With ωB97M-V/SMD//B3LYP-D4 with 12 explicit outer waters, we obtain for aqueous [Zr(C6H5O)(OH)3(H2O)2] (octahedral, singlet, ligand bound by 1 phenolic O; ligand, in any protonation state: phenolate) a total intrinsic atomic orbital (IAO) charge on the outer waters of -0.01 e.
Calculations on aqueous [Sr(C3H2O4)(OH)(H2O)5]⁻ (roughly dodecahedral, singlet, ligand bound by 2 carboxyl O; ligand, in any protonation state: malonate) with ωB97M-V/SMD//B3LYP-D4 with 12 explicit outer waters yield a total intrinsic atomic orbital (IAO) charge on the outer waters of -0.32 e.
With ωB97M-V/SMD//B3LYP-D4 with 12 explicit outer waters, we obtain for the monoanion [Sn(C2H3O2)(OH)4(H2O)]⁻ in water solution (octahedral, singlet, ligand bound by 1 carboxyl O; ligand, in any protonation state: acetate) a total intrinsic atomic orbital (IAO) charge on the outer waters of -0.36 e.
With ωB97M-V/SMD//B3LYP-D4 with 12 explicit outer waters, we obtain for the aqueous [Ni(NH3)3(H2O)3]³⁺ ion (spin-1/2 octahedral complex) a total intrinsic atomic orbital (IAO) charge on the outer waters of 0.61 e.
Calculations on the monoanion [Fe(C2H5O7P2)(H2O)4]⁻ in water solution (octahedral, quintet, ligand bound by 2 phosphoryl O, protonated at alcohol O and phosphoryl O; ligand, in any protonation state: 1-hydroxyethane-1,1-diphosphonate) with ωB97M-V/SMD//B3LYP-D4 with 12 explicit outer waters yield a total intrinsic atomic orbital (IAO) charge on the outer waters of -0.28 e.